Relaxed structures from a DFT study of Ga at the Σ9 (114)[1-10] symmetric tilt grain boundary in bcc Mo

They can include metastable forms and reference structures, such as a clean host or a free molecule. Learned potentials proposed many of the starting structures, and made any amorphous part.

A slab (1 Ga and 144 Mo atoms), relaxed in r2SCAN with the first 20 atoms held:
145
Lattice="8.9117 0 0 0 9.4523 0 0 0 38.85" pbc="T T F"
Mo 3.34 0.533 18.124
Mo 7.796 0.533 18.124
Mo 1.112 5.259 18.124
Mo 5.568 5.259 18.124
Mo 3.34 3.082 18.81
Mo 7.796 3.082 18.81
Mo 1.112 7.808 18.81
Mo 5.568 7.808 18.81
Mo 1.112 3.729 20.151
Mo 5.568 3.729 20.151
Mo 3.34 8.455 20.151
Mo 7.796 8.455 20.151
Mo 1.112 1.107 20.379
Mo 5.568 1.107 20.379
Mo 3.34 5.833 20.379
Mo 7.796 5.833 20.379
Mo 3.34 3.213 21.536
Mo 7.796 3.213 21.536
Mo 1.112 7.939 21.536
Mo 5.568 7.939 21.536
Ga 7.794 3.066 5.693
Mo 1.087 1.135 6.468
Mo 5.588 1.135 6.468
Mo 3.339 5.698 6.492
Mo 7.793 5.667 6.486
Mo 1.113 3.561 7.092
Mo 5.561 3.56 7.093
Mo 3.337 8.248 7.134
Mo 7.793 8.239 7.169
Mo 3.336 1.505 7.728
Mo 7.793 1.458 7.797
Mo 1.12 6.216 7.767
Mo 5.554 6.215 7.767
Mo 1.122 8.856 8.444
Mo 5.554 8.857 8.443
Mo 3.337 4.149 8.485
Mo 7.794 4.148 8.471
Mo 1.117 2.072 9.297
Mo 5.559 2.072 9.297
Mo 3.337 6.804 9.272
Mo 7.793 6.815 9.262
Mo 1.113 4.681 10.005
Mo 5.561 4.682 10.005
Mo 3.337 9.407 9.991
Mo 7.793 9.407 10.021
Mo 3.338 2.566 10.742
Mo 1.113 7.302 10.744
Mo 5.563 7.302 10.745
Mo 7.794 2.563 10.754
Mo 1.114 0.455 11.468
Mo 5.562 0.455 11.468
Mo 3.338 5.185 11.481
Mo 7.794 5.181 11.473
Mo 3.338 7.816 12.243
Mo 7.794 7.815 12.243
Mo 1.109 3.09 12.252
Mo 5.567 3.09 12.252
Mo 3.338 0.993 12.956
Mo 7.794 0.995 12.962
Mo 1.111 5.715 12.963
Mo 5.565 5.715 12.963
Mo 3.338 3.627 13.726
Mo 7.795 3.629 13.728
Mo 1.11 8.355 13.724
Mo 5.568 8.355 13.724
Mo 1.111 1.517 14.445
Mo 5.567 1.517 14.445
Mo 7.795 6.244 14.449
Mo 3.339 6.245 14.451
Mo 1.112 4.143 15.205
Mo 5.568 4.143 15.205
Mo 3.34 8.866 15.203
Mo 7.796 8.865 15.206
Mo 3.34 2.019 15.926
Mo 7.796 2.018 15.927
Mo 1.113 6.747 15.926
Mo 5.568 6.747 15.926
Mo 3.341 4.676 16.702
Mo 7.797 4.676 16.701
Mo 1.113 9.402 16.705
Mo 5.568 9.402 16.704
Mo 1.113 2.556 17.423
Mo 5.569 2.556 17.423
Mo 3.341 7.282 17.426
Mo 7.797 7.282 17.425
Mo 3.34 0.647 22.167
Mo 7.795 0.647 22.167
Mo 1.111 5.373 22.167
Mo 5.567 5.373 22.167
Mo 1.112 2.684 22.931
Mo 5.568 2.684 22.931
Mo 3.34 7.41 22.932
Mo 7.796 7.41 22.932
Mo 1.112 0.083 23.63
Mo 5.567 0.083 23.63
Mo 3.34 4.809 23.63
Mo 7.795 4.809 23.63
Mo 3.338 2.154 24.423
Mo 7.794 2.154 24.423
Mo 1.11 6.881 24.423
Mo 5.566 6.881 24.423
Mo 1.11 4.278 25.135
Mo 5.566 4.278 25.135
Mo 3.338 9.004 25.135
Mo 7.794 9.004 25.135
Mo 1.11 1.646 25.885
Mo 5.565 1.646 25.885
Mo 3.337 6.372 25.885
Mo 7.793 6.372 25.885
Mo 3.338 3.756 26.596
Mo 7.793 3.756 26.596
Mo 1.11 8.482 26.596
Mo 5.565 8.482 26.596
Mo 3.337 1.113 27.388
Mo 7.793 1.113 27.388
Mo 1.109 5.839 27.388
Mo 5.565 5.839 27.388
Mo 1.109 3.229 28.105
Mo 5.564 3.229 28.105
Mo 3.336 7.955 28.105
Mo 7.792 7.955 28.105
Mo 1.107 0.617 28.847
Mo 5.563 0.617 28.847
Mo 3.335 5.343 28.847
Mo 7.791 5.343 28.847
Mo 3.337 2.735 29.561
Mo 7.792 2.735 29.561
Mo 1.109 7.461 29.561
Mo 5.564 7.461 29.561
Mo 3.336 0.069 30.401
Mo 7.792 0.069 30.401
Mo 1.108 4.795 30.401
Mo 5.564 4.795 30.401
Mo 1.108 2.155 31.093
Mo 5.564 2.155 31.093
Mo 3.336 6.881 31.094
Mo 7.792 6.881 31.093
Mo 3.335 4.172 31.713
Mo 7.791 4.172 31.713
Mo 1.107 8.898 31.713
Mo 5.563 8.898 31.713
Mo 3.336 1.714 32.356
Mo 7.792 1.714 32.356
Mo 1.108 6.44 32.356
Mo 5.564 6.44 32.356

A slab (1 Ga and 143 Mo atoms), relaxed in r2SCAN with the first 20 atoms held:
144
Lattice="8.9117 0 0 0 9.4523 0 0 0 38.85" pbc="T T F"
Mo 3.34 0.533 18.124
Mo 7.796 0.533 18.124
Mo 1.112 5.259 18.124
Mo 5.568 5.259 18.124
Mo 3.34 3.082 18.81
Mo 7.796 3.082 18.81
Mo 1.112 7.808 18.81
Mo 5.568 7.808 18.81
Mo 1.112 3.729 20.151
Mo 5.568 3.729 20.151
Mo 3.34 8.455 20.151
Mo 7.796 8.455 20.151
Mo 1.112 1.107 20.379
Mo 5.568 1.107 20.379
Mo 3.34 5.833 20.379
Mo 7.796 5.833 20.379
Mo 3.34 3.213 21.536
Mo 7.796 3.213 21.536
Mo 1.112 7.939 21.536
Mo 5.568 7.939 21.536
Ga 1.109 0.956 6.476
Mo 5.564 1.075 6.486
Mo 3.328 5.801 6.499
Mo 7.805 5.8 6.499
Mo 5.565 3.542 7.135
Mo 3.285 8.254 7.143
Mo 7.845 8.254 7.143
Mo 1.107 3.544 7.175
Mo 5.564 6.258 7.746
Mo 3.394 1.505 7.773
Mo 7.734 1.504 7.772
Mo 1.109 6.198 7.765
Mo 5.565 8.858 8.432
Mo 3.332 4.154 8.454
Mo 7.8 4.155 8.454
Mo 1.109 8.807 8.537
Mo 1.109 2.07 9.229
Mo 5.566 2.084 9.282
Mo 3.347 6.804 9.289
Mo 7.783 6.804 9.289
Mo 1.109 4.702 10.016
Mo 5.564 4.686 9.998
Mo 3.343 9.424 10.008
Mo 7.786 9.424 10.008
Mo 3.332 2.574 10.75
Mo 5.565 7.296 10.747
Mo 7.799 2.574 10.751
Mo 1.109 7.297 10.756
Mo 1.11 0.459 11.478
Mo 5.565 0.459 11.466
Mo 3.336 5.183 11.475
Mo 7.795 5.183 11.475
Mo 1.11 3.081 12.225
Mo 5.566 3.09 12.237
Mo 3.336 7.819 12.248
Mo 7.796 7.819 12.247
Mo 3.34 0.994 12.961
Mo 7.792 0.994 12.962
Mo 1.11 5.714 12.976
Mo 5.566 5.721 12.96
Mo 3.341 3.628 13.729
Mo 7.792 3.628 13.729
Mo 1.11 8.354 13.72
Mo 5.566 8.358 13.726
Mo 1.111 1.52 14.45
Mo 5.567 1.516 14.448
Mo 3.341 6.243 14.448
Mo 7.793 6.243 14.448
Mo 1.112 4.14 15.196
Mo 5.568 4.14 15.198
Mo 3.338 8.868 15.206
Mo 7.796 8.868 15.205
Mo 3.34 2.022 15.925
Mo 7.796 2.022 15.925
Mo 1.112 6.746 15.933
Mo 5.568 6.745 15.928
Mo 3.34 4.676 16.706
Mo 7.797 4.676 16.706
Mo 1.113 9.404 16.701
Mo 5.568 9.403 16.703
Mo 1.113 2.556 17.427
Mo 5.569 2.557 17.424
Mo 3.34 7.283 17.423
Mo 7.798 7.283 17.423
Mo 3.34 0.647 22.167
Mo 7.796 0.647 22.167
Mo 1.112 5.373 22.167
Mo 5.568 5.373 22.167
Mo 1.113 2.684 22.932
Mo 5.569 2.684 22.932
Mo 3.341 7.41 22.931
Mo 7.797 7.41 22.931
Mo 1.113 0.084 23.63
Mo 5.569 0.084 23.63
Mo 3.341 4.81 23.63
Mo 7.796 4.81 23.63
Mo 3.339 2.155 24.423
Mo 7.795 2.155 24.424
Mo 1.111 6.881 24.423
Mo 5.567 6.881 24.423
Mo 1.111 4.278 25.135
Mo 5.567 4.278 25.135
Mo 3.339 9.004 25.135
Mo 7.795 9.004 25.135
Mo 1.111 1.647 25.885
Mo 5.567 1.647 25.885
Mo 3.339 6.373 25.885
Mo 7.795 6.373 25.885
Mo 3.339 3.756 26.596
Mo 7.795 3.756 26.596
Mo 1.111 8.482 26.596
Mo 5.567 8.482 26.596
Mo 3.339 1.114 27.388
Mo 7.795 1.114 27.388
Mo 1.111 5.84 27.388
Mo 5.567 5.84 27.388
Mo 1.111 3.23 28.105
Mo 5.566 3.23 28.105
Mo 3.338 7.956 28.105
Mo 7.794 7.956 28.105
Mo 1.11 0.618 28.847
Mo 5.566 0.618 28.847
Mo 3.338 5.344 28.847
Mo 7.793 5.344 28.847
Mo 3.339 2.736 29.561
Mo 7.795 2.736 29.561
Mo 1.111 7.462 29.561
Mo 5.567 7.462 29.561
Mo 3.339 0.07 30.401
Mo 7.795 0.07 30.401
Mo 1.111 4.796 30.401
Mo 5.567 4.796 30.401
Mo 1.111 2.155 31.093
Mo 5.566 2.155 31.093
Mo 3.338 6.882 31.093
Mo 7.794 6.882 31.093
Mo 3.337 4.173 31.713
Mo 7.793 4.173 31.713
Mo 1.109 8.899 31.713
Mo 5.565 8.899 31.713
Mo 3.338 1.714 32.356
Mo 7.794 1.714 32.356
Mo 1.111 6.441 32.356
Mo 5.566 6.441 32.356

A slab (1 Ga and 143 Mo atoms), relaxed in r2SCAN with the first 20 atoms held:
144
Lattice="8.9117 0 0 0 9.4523 0 0 0 38.85" pbc="T T F"
Mo 3.34 0.533 18.124
Mo 7.796 0.533 18.124
Mo 1.112 5.259 18.124
Mo 5.568 5.259 18.124
Mo 3.34 3.082 18.81
Mo 7.796 3.082 18.81
Mo 1.112 7.808 18.81
Mo 5.568 7.808 18.81
Mo 1.112 3.729 20.151
Mo 5.568 3.729 20.151
Mo 3.34 8.455 20.151
Mo 7.796 8.455 20.151
Mo 1.112 1.107 20.379
Mo 5.568 1.107 20.379
Mo 3.34 5.833 20.379
Mo 7.796 5.833 20.379
Mo 3.34 3.213 21.536
Mo 7.796 3.213 21.536
Mo 1.112 7.939 21.536
Mo 5.568 7.939 21.536
Mo 1.113 1.049 6.497
Mo 5.569 1.048 6.497
Mo 3.339 5.775 6.497
Mo 7.795 5.775 6.497
Mo 1.11 3.507 7.136
Mo 5.566 3.507 7.136
Mo 3.338 8.233 7.137
Mo 7.794 8.233 7.136
Mo 3.338 1.495 7.759
Mo 7.794 1.495 7.759
Mo 1.111 6.221 7.759
Mo 5.567 6.221 7.759
Mo 3.34 4.135 8.454
Mo 7.796 4.135 8.454
Mo 1.112 8.861 8.454
Mo 5.568 8.861 8.454
Mo 1.112 2.074 9.287
Mo 5.567 2.074 9.287
Mo 3.34 6.801 9.287
Mo 7.795 6.801 9.287
Mo 1.111 4.682 10.005
Mo 5.566 4.682 10.005
Mo 3.338 9.408 10.006
Mo 7.794 9.408 10.006
Mo 3.34 2.569 10.75
Mo 7.795 2.569 10.75
Mo 1.111 7.295 10.75
Mo 5.567 7.295 10.75
Mo 1.112 0.454 11.473
Mo 5.567 0.454 11.474
Mo 3.34 5.181 11.474
Mo 7.795 5.181 11.474
Mo 1.112 3.088 12.248
Mo 5.568 3.088 12.248
Mo 3.34 7.814 12.248
Mo 7.796 7.814 12.248
Mo 3.339 0.989 12.961
Mo 7.795 0.989 12.961
Mo 1.111 5.715 12.961
Mo 5.567 5.715 12.961
Mo 3.34 3.627 13.724
Mo 7.796 3.627 13.724
Mo 1.112 8.353 13.724
Mo 5.568 8.353 13.724
Mo 1.112 1.516 14.448
Mo 5.568 1.516 14.448
Mo 3.34 6.242 14.448
Mo 7.796 6.242 14.448
Mo 1.113 4.14 15.204
Mo 5.568 4.14 15.204
Mo 3.341 8.866 15.204
Mo 7.796 8.866 15.204
Mo 3.341 2.018 15.927
Mo 7.797 2.018 15.926
Mo 1.113 6.745 15.926
Mo 5.569 6.745 15.926
Mo 3.341 4.675 16.703
Mo 7.797 4.675 16.703
Mo 1.113 9.401 16.703
Mo 5.569 9.401 16.703
Mo 1.113 2.556 17.424
Mo 5.569 2.556 17.424
Mo 3.341 7.282 17.425
Mo 7.797 7.282 17.426
Mo 3.341 0.645 22.167
Mo 7.797 0.648 22.163
Mo 1.114 5.373 22.166
Mo 5.568 5.373 22.166
Mo 1.114 2.682 22.931
Mo 5.57 2.682 22.931
Mo 3.343 7.407 22.936
Mo 7.798 7.409 22.941
Mo 1.115 0.084 23.627
Mo 5.569 0.084 23.628
Mo 3.342 4.807 23.631
Mo 7.799 4.808 23.627
Mo 3.342 2.153 24.423
Mo 7.798 2.153 24.426
Mo 1.115 6.879 24.419
Mo 5.569 6.879 24.418
Mo 1.113 4.277 25.133
Mo 5.572 4.277 25.133
Mo 3.342 9.002 25.137
Mo 7.798 8.999 25.127
Mo 1.114 1.646 25.887
Mo 5.57 1.646 25.886
Mo 3.342 6.369 25.894
Mo 7.798 6.366 25.905
Mo 3.343 3.753 26.608
Mo 7.798 3.753 26.589
Mo 1.114 8.479 26.592
Mo 5.571 8.479 26.592
Mo 3.343 1.109 27.385
Mo 7.798 1.11 27.384
Mo 1.114 5.834 27.38
Mo 5.572 5.835 27.381
Mo 1.118 3.225 28.099
Mo 5.567 3.226 28.099
Mo 7.799 7.944 28.094
Mo 3.343 7.951 28.112
Mo 1.12 0.62 28.855
Mo 5.564 0.62 28.855
Mo 3.342 5.339 28.853
Mo 7.798 5.305 28.888
Mo 7.799 2.72 29.545
Mo 3.343 2.725 29.576
Mo 1.117 7.453 29.558
Mo 5.568 7.454 29.557
Mo 7.799 0.043 30.357
Mo 3.342 0.084 30.406
Mo 1.145 4.821 30.367
Mo 5.54 4.82 30.368
Mo 1.059 2.162 31.098
Mo 5.628 2.162 31.099
Mo 3.342 6.895 31.126
Mo 7.8 6.88 31.08
Mo 3.344 4.124 31.699
Mo 1.106 8.899 31.719
Mo 5.579 8.9 31.718
Ga 7.799 4.185 31.872
Mo 7.801 1.442 32.335
Mo 3.344 1.699 32.347
Mo 1.097 6.418 32.339
Mo 5.59 6.419 32.339
